Simulation summary

Calculations on Pd$_{3}$TlH (Pm$\bar{3}$m) with DFT-r2SCAN yield a density of 12.72 g cm⁻³, an E$_{compound}$ − E$_{competing}$ phases of -36 meV/atom, a cohesive energy per atom of 3.63 eV atom⁻¹ and a N(E$_{F}$) of 0.08 per eV per atom.
Calculations on LaGeH (Cmcm) with DFT-r2SCAN yield a density of 6.34 g cm⁻³, an E$_{compound}$ − E$_{competing}$ phases of -104 meV/atom, a cohesive energy per atom of 4.28 eV atom⁻¹ and a N(E$_{F}$) of 0.15 per eV per atom.
With r2SCAN+rVV10, we obtain for 2H-BaNiO3 (P63/mmc) a density of 6.24 g cm⁻³ and a cohesive energy per atom of 5.16 eV atom⁻¹.
Calculations on Na$_{4}$ZrTi$_{4}$O$_{12}$ (P$\bar{3}$) with DFT-r2SCAN yield a density of 3.87 g cm⁻³, an E$_{compound}$ − E$_{competing}$ phases of 14 meV/atom and a cohesive energy per atom of 6.01 eV atom⁻¹.